DFT results

Calculations on LBO (LiB3O5) [Pna21] (at 300 K) with r2SCAN yield a frequency below which heat is carried (50%) of 72 cm-1 and a frequency below which heat is carried (90%) of 259 cm-1.
With r2SCAN, we obtain for Ta4N5 [I4/m, tetragonal] a plasma energy of 5.3 eV, a root mean square Fermi speed of 0.87 ×10⁶ m/s, a coupling weighted logarithmic mean phonon energy of 9.6 meV, a coupling weighted root mean square phonon energy of 24 meV, a lambda times mean square phonon energy of 840 meV² and a phonon energy below which half of lambda lies of 8.9 meV.